DFT results

[r²SCAN+rVV10] Pd3As2S8 [P-3m1]: bulk modulus = 21 GPa
[r²SCAN+rVV10] mercuric sulfide (HgS) [Pmmn]: bulk modulus = 27 GPa; vs lab value: HgS (cinnabar): bulk modulus 19.4 GPa (isothermal, powder XRD)
[r²SCAN] GaInMgSc [Pmmm]: bulk modulus = 69 GPa
[r²SCAN] TlTi₃N [Pm3̄m]: bulk modulus = 153 GPa
[r²SCAN+rVV10] AgCuHgSnSe4 [I-4]: bulk modulus = 58 GPa
[r²SCAN] GaLaSi [P3m1]: bulk modulus = 74 GPa
[r²SCAN] FeMg₂SrH₈ [P3̄m1]: bulk modulus = 57 GPa
[r²SCAN] thulium pyrosilicate (Tm₂Si₂O₇) [C2/m]: bulk modulus = 160 GPa
[r²SCAN+rVV10] MoNF3 [P-1]: bulk modulus = 21 GPa
[r²SCAN] SrNi2Si [R-3m]: bulk modulus = 86 GPa
[r²SCAN] Zn₃Pt₄V [P4/mmm]: bulk modulus = 200 GPa
[r²SCAN] delafossite CuEuO₂: bulk modulus = 107 GPa